Simulation summary

crystal & symmetry & system & functional & lowest optical phonon at the zone centre (negative if imaginary) [cm⁻¹] \\
\hline
Cl4 Cs2 Pd1 & P4/mmm, no. 123 & - & MACE-MPA-0 (machine-learned potential) & 40.51 \\
chalcopyrite MgSiN2 & I-42d & - & revPBE+D3 & 300.2 \\
L10 PtNi & P4/mmm, no. 123 & at 8 GPa & MEAM (force field) & 198.4 \\
Cu3Au-type Cu3Pt & - & - & GGA-PBE & 134.9 \\
Co3 Fe2 Ni3 & P4mm, no. 99 & - & EAM (force field) & 147.1 \\
Co3 Cu2 Ni3 & Pmm2, no. 25 & - & PET-OMat-S (machine-learned potential) & 113.2 \\
YGaN2 & P3m1 & - & GGA-PBE & 118.3 \\
ordered ZnS0.5Se0.5 & P3m1, no. 156 & - & PET-OMAD-S (machine-learned potential) & 60.75 \\
Cd2 Pt1 Zn1 & P4/mmm, no. 123 & - & SevenNet-l3i5 (machine-learned potential) & 80.33 \\
Hf1 Li2 Ni1 S4 & P2/m, no. 10 & - & GGA-PBEsol & -100.9 \\
InGa2PAs2 & P3m1 & - & GFN1-xTB (tight binding) & 31.71 \\
SnS2 & Fd-3m & +1% biaxial strain in the (001) plane, other dimensions held & GGA-PBE & 59.99 \\